DFT results

formula, case, theory, remark, binding energy (positive if bound) relative to interstitial H 4.3 Å into the amorphous Si3N4 (Fermi level at the VBM of Si) [eV]
H-decorated N dangling bond at an Si–N–Si site close to the Si3N4-on-Si(001) interface, 0.7 Å into the Si from interface 1, HSE, one site in one model; a lower structure may be missing; includes a wider rearrangement of the stack; this method missed its lab check, 1.43